Computed values

Al2CaSiGeO8 (P3) / RPA@r²SCAN / mixing energy relative to CaAl2Si2O8 and CaAl2Ge2O8 in the P-3 structure: 5.664 meV atom⁻¹